DFT results

Compound & Case & Theory & Remark & Result \\
\hline
Zn/Zr co-substituted wurtzite AlN with cation-site fractions of 16.7% Zn and 16.7% Zr & (0001) film at +1% biaxial strain, one quasi-random Al32Zn8Zr8N48 cell & GGA-PBEsol & not checked against measurements & longitudinal sound speed along c at open circuit 7.97 km/s \\
TiN (100) (bare starting surface, added fluorine coverage 1.4 nm⁻²) & recoil ejection of F from the surface, kick along the outward normal to the F atom, which has 1 F-Ti bond to the surface and is outermost, 0.71 nm² cell at 0 K & PBEsol on r2SCAN geometries & not checked against measurements & frozen-atom removal energy (to take neutral F far away with every atom frozen) 6.26 eV \\
a regular Ga-O bond near the interface of amorphous Al2O3 on amorphous InGa3Zn2O8 & 1.3 Å into the amorphous Al2O3 from interface 1, total charge 0, reaction: among the atoms of Ga-O + H2, a step that breaks H-H and forms O-H and Al-H & RPBE + transition-state theory with a kT/h prefactor & one path at one site in one model; a more direct path may be much lower; a higher saddle may be missing; not checked against measurements & log10 of the zero-point-corrected forward rate per second (at 125 °C) -5.0; log10 of the zero-point-corrected forward rate per second (at 400 °C) 2.6; log10 of the zero-point-corrected reverse rate per second (at 125 °C) 5.8; log10 of the zero-point-corrected reverse rate per second (at 400 °C) 8.9 \\
GaN (wurtzite), B content 4.17% of cation sites & stress-free, one quasi-random Ga46B2N48 cell & HSE06 hybrid DFT & not checked against measurements & electromechanical coupling kt² 1.4 % \\